Compound  Case  Method  Remark  Result
freestanding (100)-oriented ZrO<sub>2</sub> thin film 6 cation layers thick, cut from the ferroelectric orthorhombic Pca2_1 phase  polar axis: c, surface substitution: one O by 2 Cl, substitutions per face: 1, cell area: 26 Å²  r2SCAN+rVV10  not checked against measurements; the k-mesh can miss a band edge  ionization energy averaged over both surfaces 8.34 eV; electron affinity referenced to the mean vacuum level of the two surfaces 4.44 eV; calculated band-gap energy (counting any surface states) 3.90 eV
unsupported 6-cation-layer HfO<sub>2</sub> (100) slab cleaved from the monoclinic P21/c phase  HCl coverage of 1 per 27 Å² on each side  one-shot HSE06 on r2SCAN+rVV10 orbitals and geometries  this method missed its lab check; sensitive to the arrangement of H; the k-mesh can miss a band edge  ionization energy from the bulk VBM averaged over both surfaces 9.45 eV